Calculated properties

Ti3VMoC5 (space group Cm)
functional: DFT (PBEsol)
energy of formation: -0.70 eV per atom